crystal	system	theory	remark	result
NbO$_{2}$	ultrathin sheet, +1.6% uniaxial strain along a shortest lattice vector, other dimensions held	PET-OMAD-S (machine-learned potential)	-	ΔE vs. the undeformed cell 3.262 meV atom⁻¹; σ$_{2D}$ (uniaxial, tensile positive) 2.630 N/m
MoSe2	sheet, -2.4% uniaxial strain in its plane, at right angles to a shortest lattice vector	PET-OMat-S (machine-learned potential)	without LO-TO splitting	maximum zone-center phonon frequency (no LO-TO splitting) 348 cm-1